{"formula": "Cl substituting for Si at the Σ5 (310)[001] symmetric tilt grain boundary in fluorite CoSi₂", "case": "solute coverage of one atom per 0.89 nm²", "xc": "RPBE", "remark": "not checked against measurements; a lower, rearranged form isn't counted; the host has moments that may be an artifact; the fracture surfaces are metastable", "Rice-Wang change in cleavage work per impurity atom (negative when embrittling), impurity at its minimum-energy site on either cleaved surface [eV]": -2.59}
{"formula": "the aqueous cleavage of the Si-N bond of Si(NH2)2(OH)-NHSiH3 (a cluster model of silicon nitride) by water (helped by NH4⁺)", "case": "3 further explicit waters, etchant at 1 mol/L, an alternative to the lowest path found, associative path", "xc": "r²SCAN-D4/SMD//B3LYP-D4", "remark": "this method missed its lab check; a structure keeps a stray imaginary mode; ωB97M-V's Si-N barriers are far below those from measured etch rates", "Gibbs free energy barrier at 25 °C (largest rise from the reactants or any preceding minimum) [kJ mol⁻¹]": 41.5}
{"formula": "manganese cluster (n = 4) on a bare TiN(111) substrate with an titanium-terminated surface", "case": "most stable 3D or vertical isomer", "xc": "PBEsol", "remark": "the slab's magnetism may be an artefact", "smallest Mn-Mn separation within the cluster [Å]": 2.36, "shortest distance to a surface Ti atom [Å]": 2.57, "qB(cluster) [e]": -1.46, "Σm_Hirshfeld over the cluster atoms (spin only) [μ_B]": 6.1, "adhesion energy from a single-point free-cluster reference at the supported geometry (positive if bound) [eV]": 8.75}
{"formula": "indium-doped Si₃Ge (P-4m2) containing 7.5×10²⁰ cm⁻³ of substitutional In_Si (2.08% of that sublattice)", "case": "ordered alloy, periodic array of neutral dopants, site beside 2 Si and 2 Ge, at the undoped r2SCAN lattice, site symmetry mm2, no spin-orbit coupling", "xc": "HSE06 on r²SCAN geometries", "remark": "not checked against measurements; another form is close in energy, and other methods may prefer it", "EV(doped) − EV(undoped) with the host cores aligned [eV]": 0.200, "unfolded weight at the valence band edge Ev [%]": 89, "indium character of the valence band edge [%]": 5.3, "CBM shift upon doping, with host-core alignment [eV]": 0.043, "fraction of spectral weight preserved at the conduction band edge [%]": 97, "projection of the CBM state onto In [%]": 1.2}
{"formula": "Sb + La system (two neutral atoms in free space)", "case": "vs. Ecm, classical scattering on the repulsive part of V(r), lowest state found", "xc": "scalar-relativistic CCSD(T)", "remark": "not checked against measurements", "cross section for momentum transfer at an energy of 100 eV [Å²]": 6.33, "cross section for momentum transfer at an energy of 300 eV [Å²]": 3.90}
{"formula": "Si(100)-(2×1), with one H on each dimer atom", "case": "band of the rock of CH3 bonded to C (mixed with the C-C stretch of CH3 bonded to C; rock of CH3 bonded to N; the 2nd highest in wavenumber of 4 such; 4 modes per cell) at the reacting site after the step Si-H* + Hf(NEtMe)4 → Si-Hf(NEtMe)3* + HNEtMe, 1.2 nm² cell", "xc": "r²SCAN+rVV10", "remark": "the product may have lower forms", "harmonic frequency ω of the band's lowest-frequency mode [1/cm]": 1071, "highest harmonic normal-mode frequency within the band [1/cm]": 1097, "harmonic frequency ω seen with the IR field perpendicular to the surface plane [1/cm]": 1083, "harmonic vibrational wavenumber for polarisation in the surface plane [1/cm]": 1075}
{"formula": "gaseous triethoxoantimony (Sb(OEt)3)", "case": "O atom (bonded to C and Sb; one of 3 alike), isolated molecule", "xc": "r²SCAN+rVV10", "length of the O–C bond [Å]": 1.43, "length of the O–Sb bond [Å]": 1.94}
{"formula": "complex between the products MoO(OSiH₂OSiH₂OH)F₃ and HF of the gas-phase reaction of MoOF₄ with HOSiH₂OSiH₂OH", "case": "singlet; second reactant: a molecular model of a pair of neighbouring silanols; surface modeled: silica", "xc": "ωB97M-V//ωB97X-D3(BJ)", "remark": "not checked against measurements", "ΔH_298 with respect to the isolated reactants [kJ mol⁻¹]": -81.5}
{"formula": "HF adsorbed on Si0.5Ge0.5(100)-(2×1), with one Cl on each dimer atom", "case": "coverage 0.82 per nm², intact", "xc": "RPA@PBEsol//r²SCAN+rVV10", "remark": "not checked against measurements; one random arrangement of the alloy", "E_slab+ads − E_slab − E_ads,free [eV]": -0.21}
{"formula": "silicon carbide", "sg": "P6₃mc, hexagonal", "case": "N_Si at the (4,1) SF on (0001), polytype: 4H, Zhdanov order: toward the Si face, charge: +1, reference: same defect at the bulk cubic site on the polar fault's lower-energy side", "xc": "PBEsol on rescaled r²SCAN geometries (VASP)", "remark": "not checked against measurements; uncertain by about 0.005 eV from the potential step across the fault", "segregation energy in a cubic-stacked layer 0.3 Å from the fault centre towards the cation face [eV]": 0.126, "E_site (cubic stacking, 2.2 Å from the fault midplane toward the anion face) [eV]": 0.059, "E_site (cubic stacking, 4.7 Å from the fault midplane toward the anion face) [eV]": -0.020}
{"formula": "a-TiO₂ (4.1 OH/nm²)", "case": "tetrakis(dimethylamido)titanium adsorbed on a full inhibitor layer of acetic acid (bound by AcOH + OH* → C2H3O2* + H2O; 4.1 per nm²), less one molecule per cell,, 1.46 nm² of surface per supercell", "xc": "transition-state theory on HSE06-D3(BJ)//r²SCAN+rVV10", "remark": "not checked against measurements; one patch of a glass that a learned potential made; with estimated vibrations", "Ea(molecular desorption, 250 °C) in the Arrhenius rate law [eV]": 0.90, "common logarithm of k_des in s⁻¹ for the molecularly adsorbed species leaving intact at 150 °C": 8.0, "common logarithm of k_des in s⁻¹ for the molecularly adsorbed species leaving intact at 250 °C": 10.1, "common logarithm of k_des in s⁻¹ for the molecularly adsorbed species leaving intact at 350 °C": 11.5}
{"formula": "a-SiO₂ (4.1 OH/nm²)", "case": "HfCl4 adsorbed on a full inhibitor layer of butylphosphonic acid (bound by BuPO3H2 + OH* → PC4H10O3* + H2O; 3.4 per nm²), less one molecule per cell,, in-plane cell area 1.45 nm², pressure of the gas 10 Pa", "xc": "transition-state theory on r²SCAN+rVV10", "remark": "not checked against measurements; one patch of a glass that a learned potential made; the slab has a lower form; with estimated vibrations", "log10 of the fractional coverage of physisorbed or chemisorbed intact molecules in equilibrium with the gas at 250 °C, not counting reactions": 0.0}
{"formula": "amorphous phase of In-Ga-Zn-O with 2:1:1 cation stoichiometry", "case": "In atom (neighbours O at 2.08, 2.11, 2.20, 2.20 and 2.32 Å; nearest metal Zn at 3.14 Å; 2.27 Å from the defect) at an O vacancy (charge +1; the missing O was bonded to 2 In and 2 Zn; nearest metals Zn at 2.2 Å, In at 2.2 Å, In at 2.3 Å, Zn at 2.5 Å and Zn at 3.5 Å)", "xc": "HSE06 on r²SCAN geometries", "remark": "not checked against measurements; a learned potential made the glass; it may ionize in a larger cell; this method's Ga and In couplings were 30 to 70% too small in two measured radicals; the isotropic part lacks core polarization; this form is never the stable one in HSE06", "¹¹⁵In hyperfine tensor average (Axx + Ayy + Azz)/3 [MHz]": 936, "principal hyperfine parameter Aii of ¹¹⁵In (smallest in magnitude) [MHz]": 906, "¹¹⁵In HFCC (intermediate-magnitude principal component) [MHz]": 908, "principal ¹¹⁵In hyperfine coupling constant of greatest magnitude [MHz]": 993}
{"formula": "cyclo-CH₂CH₂CHCHCH adsorbed on the Hf/N-terminated HfN(100) surface", "xc": "optB88-vdW//rev-vdW-DF2", "remark": "the same calculation in rev-vdW-DF2 missed its lab check; the program warned about an electronic state", "formation energy w.r.t. CH₄(g) + H₂(g) [eV]": 3.72}
{"formula": "decomposition of adsorbed cyclo[CCCHCHCHCH] to adsorbed cyclo[CCCCHCHCH] and adsorbed H on Si-terminated tetragonal WSi₂(112)", "xc": "r²SCAN+rVV10//rev-vdW-DF2", "remark": "the same calculation in rev-vdW-DF2 missed its lab check; a much lower path may exist", "forward barrier Ea,fwd, referenced to the adsorbed reactant [eV]": 1.46}
{"formula": "inward diffusion of B at the Mo(110) surface", "case": "1.8 B atoms/nm², from its most stable site up to 2.15 Å deep to that 2.15 to 4.3 Å deep", "xc": "RPBE + harmonic transition-state theory on rescaled rev-vdW-DF2 geometries and vibrations", "remark": "not checked against measurements", "log10 of the rate coefficient in 1/s at 200 °C": -4.8, "log10 of the rate coefficient in 1/s at 300 °C": -1.6, "log10 of the rate coefficient in 1/s at 400 °C": 0.7}
{"formula": "C-type yttrium(III) oxide", "case": "missing Y atom, charge +1, spin 1, on the Y site with 6 O at a mean 2.28 Å, about C1 symmetry, nucleus: O with 1 O at 1.32 Å and 2 Y at 2.58 to 2.62 Å, 3.84 Å from the atom with the most spin, mean of 2 alike", "xc": "r²SCAN on HSE06 geometries", "remark": "the state is in doubt", "Voronoi spin population of the atom [electrons]": 0.468}
{"formula": "gas-phase dissociative ionization e⁻ + NiF(acac) → Ni(acac)⁺ + F + 2 e⁻", "case": "acac: acetylacetonato", "xc": "r²SCAN-D4//ωB97X-D3(BJ)", "remark": "not checked against measurements", "Eth (thermochemical, 0 K) [eV]": 11.89}
{"formula": "the reaction MoCl4* + SiCl3* → MoCl3* + SiCl4* on Si-terminated tetragonal MoSi2(112)", "xc": "optB88-vdW//rev-vdW-DF2", "remark": "the same calculation in rev-vdW-DF2 missed its lab check; the surface itself rearranges; only an estimate, as no saddle converged", "transition-state energy relative to the separately adsorbed reactants [eV]": 1.18}
{"formula": "second intermediate in the aqueous cleavage of the Si-O bond of Si(OH)F2-OSiH3 (a cluster model of SiO2) by water (helped by H3PO4)", "case": "3 further explicit waters, etchant at 1 mol/L, associative path; at this point: adduct", "xc": "B3LYP-D4/C-PCM", "Si–O distance to the leaving group [Å]": 1.748}
{"formula": "GaAl₇N₈", "sg": "Cm, monoclinic", "case": "substitutional Zn impurity at the Ga site, alloy with an ordered atomic arrangement", "xc": "r2SCAN", "shortest Zn–N bond length, q = 0 [Å]": 1.97, "Zn dopant offset from the lattice site at q = 0 [Å]": 0.09, "shortest Zn–N bond length, q = -1 [Å]": 2.02, "Zn dopant offset from the lattice site at q = -1 [Å]": 0.02}
{"formula": "CCHCH(C)O* → CCHCHO* + C* on Ir(111)", "xc": "RPBE//rev-vdW-DF2", "remark": "not checked against measurements", "reaction energy with each species adsorbed separately [eV]": -0.85}
{"formula": "amorphous phase of In-Ga-Zn-O with 1:3:2 cation stoichiometry", "case": "In atom (neighbours O at 2.08, 2.11, 2.11, 2.15 and 2.20 Å; nearest metal In at 3.21 Å), undefected host, quenched structure no. 7", "xc": "LAK ΔSCF on r²SCAN geometries", "remark": "not checked against measurements; a learned potential made the glass", "In 3d chemical shift in binding energy, referenced to the average of all In sites in the defect-free film [eV]": -0.45}
{"formula": "gaseous Ru(NH2)2⁺", "case": "doublet, cation of: diamidoruthenium", "xc": "ωB97M-V//ωB97X-D3(BJ)", "electronic energy of the quartet relative to the doublet [eV]": 0.23}